Computed values

Si2ON2 (Aea2) / r²SCAN / shear modulus 106 GPa / Young's modulus 266 GPa; vs expt.: Si2ON2 (Cmc21): shear modulus 92 GPa (ceramic, hot-pressed), Young's modulus 220 GPa (ceramic, hot-pressed)
Zr3GaO (Cmcm) / r²SCAN / shear modulus 78 GPa / Young's modulus 199 GPa
FeRuSi3 (P21/c) / r²SCAN / shear modulus 134 GPa / Young's modulus 331 GPa
SrCaCuSi (R3m) / r²SCAN+rVV10 / shear modulus 15 GPa / Young's modulus 38 GPa
Ni2TiO4 (Fd-3m) / r²SCAN+U / shear modulus 75 GPa / Young's modulus 199 GPa
Sc4SbSeBr4 (P-3m1) / r²SCAN / shear modulus 11 GPa / Young's modulus 29 GPa
V3(O2)F13 (P2_1/m) / r²SCAN+U+rVV10 / shear modulus 8.7 GPa / Young's modulus 22.1 GPa
CdZnP4 (Pc) / r²SCAN+rVV10 / shear modulus 37 GPa / Young's modulus 95 GPa
copper metaborate (I-42d) / r²SCAN+U / shear modulus 114 GPa / Young's modulus 286 GPa
Mg7Ga3 (P6_3mc) / r²SCAN / shear modulus 22 GPa / Young's modulus 57 GPa
perovskite calcium manganite (Pnma) / r²SCAN / shear modulus 114 GPa / Young's modulus 288 GPa
BiMg2O4 (Fd-3m) / r²SCAN / shear modulus 44 GPa / Young's modulus 119 GPa